Computed values

H2 O1 Se1 (Pca2_1) | r²SCAN+D3(BJ) | hole eff. mass (directional harmonic avg.) 3.228 m_e
Ga2Al2As3Sb (P3m1) | rSCAN | hole eff. mass (directional harmonic avg.) 0.183 m_e
C1 Se8 Si3 (C2) | r²SCAN | hole eff. mass (directional harmonic avg.) 1.133 m_e | Hill-averaged shear modulus G_H 9.05 GPa | Young's modulus (Voigt–Reuss–Hill average) 23.57 GPa | Hill-averaged Poisson ratio 0.302 | longitudinal sound velocity v_l (polycrystalline) 3.056 km/s
Ca2P2O7 (C2/m) | PBEsol | hole eff. mass (directional harmonic avg.) 2.479 m_e | Hill-averaged shear modulus G_H 45.10 GPa | Young's modulus (Voigt–Reuss–Hill average) 117.0 GPa | ω_max(Γ) of the simulation cell 1149 1/cm | Hill-averaged Poisson ratio 0.297 | longitudinal sound velocity v_l (polycrystalline) 7.267 km/s
As2 S2 Se1 (R-3m) | rev-vdW-DF2 | hole eff. mass (directional harmonic avg.) 0.375 m_e | Hill-averaged shear modulus G_H 27.22 GPa | Young's modulus (Voigt–Reuss–Hill average) 66.77 GPa | C11 115.6 GPa | C12 33.22 GPa
Ruddlesden-Popper distrontium stannate (I4/mmm), at p = 6 GPa | vdW-DF-cx | hole eff. mass (directional harmonic avg.) 1.317 m_e
C7H6N4Se3 (P-1), using the C7H6N4S3 cell parameters | AK13 | hole eff. mass (directional harmonic avg.) 3.675 m_e
In4Al3P6Sb (R3m), on the lattice of In4Ga3P6Sb | PBEsol | hole eff. mass (directional harmonic avg.) 0.262 m_e | Hill-averaged shear modulus G_H 34.62 GPa | Young's modulus (Voigt–Reuss–Hill average) 89.18 GPa | C11 122.6 GPa | C12 46.55 GPa
Ge2Sn3ZnO6 (P4mm), at 1 GPa | r²SCAN+rVV10 | hole eff. mass (directional harmonic avg.) 1.419 m_e
MgCd3Te4 (R3m) | PBEsol | hole eff. mass (directional harmonic avg.) 0.201 m_e
C1 I1 N1 (P4/nmm), using the CBrN cell parameters | rVV10 | hole eff. mass (directional harmonic avg.) 1.065 m_e
C15H10O2 (P-1), at 3 GPa | rVV10 | hole eff. mass (directional harmonic avg.) 1.479 m_e
NaCaLuH6 (P-6) | WC | hole eff. mass (directional harmonic avg.) 1.511 m_e
K1 Rh1 Se2 (R-3m), +1% [0001] uniaxial strain | PBEsol | hole eff. mass (directional harmonic avg.) 1.154 m_e | E(ε) − E(0) 0.310 meV atom⁻¹ | uniaxial stress (+ tensile, − compressive) 0.518 GPa
Br2 Li1 O4 Sb3 (Amm2), +2% (100) biaxial strain, out-of-plane dimension fixed | r²SCAN+D4+SOC | hole eff. mass (directional harmonic avg.) 0.970 m_e | E(ε) − E(0) 5.850 meV atom⁻¹ | average of the two in-plane principal stresses (tension taken as positive) 2.548 GPa
Ga1 In1 S1 Te1 (R3m) | TM | hole eff. mass (directional harmonic avg.) 0.304 m_e
Cs2 Hf1 Pb1 Se4 (P2/m) | r²SCAN | hole eff. mass (directional harmonic avg.) 0.390 m_e | Hill-averaged shear modulus G_H 21.83 GPa | Young's modulus (Voigt–Reuss–Hill average) 54.75 GPa | Hill-averaged Poisson ratio 0.254 | longitudinal sound velocity v_l (polycrystalline) 3.266 km/s
Al2 As1 P1 (Pmn2_1), -2.4% [010] uniaxial strain | vdW-DF-cx | hole eff. mass (directional harmonic avg.) 0.397 m_e
Cl6 Mg1 Ni2 (C2/m) | LDA | hole eff. mass (directional harmonic avg.) 2.417 m_e | largest local spin magnetic moment μ_spin 1.395 μ_B
Ca1 Ge4 O9 (C2) | r²SCAN (remark: doubtful) | hole eff. mass (directional harmonic avg.) 4.925 m_e
Ca3 Hf1 O8 Sr3 (C2/m), +1% [001] uniaxial strain | PBEsol (remark: doubtful) | hole eff. mass (directional harmonic avg.) 1.144 m_e
Ca2 Ge1 Si1 Sr2 (P-4m2) | HSE12s (remark: doubtful) | hole eff. mass (directional harmonic avg.) 0.659 m_e
F3 Li1 Na2 O3 W1 (R3) | HSE06 (remark: doubtful) | hole eff. mass (directional harmonic avg.) 5.824 m_e
In1 Pt2 Sb1 Ti2 (I-42d) | r²SCAN | hole eff. mass (directional harmonic avg.) 0.750 m_e